Calculated properties

Formula & Case & Theory & Remark & Gallium-71 quadrupolar coupling C_Q [MHz] \\
\hline
a-InGaZnO$_{4}$ (cooling rate 270 K/ps) & Ga atom (bonded to 4 O; 4.00 Å from the defect) at an O vacancy (charge 0; the missing O was bonded to 2 In and 2 Zn; nearest metals Zn at 1.5 Å, Zn at 1.9 Å, In at 1.9 Å, In at 2.4 Å and Ga at 3.5 Å) & HSE06 on r2SCAN geometries & such values missed their lab check; a learned potential made the glass & -18.4 \\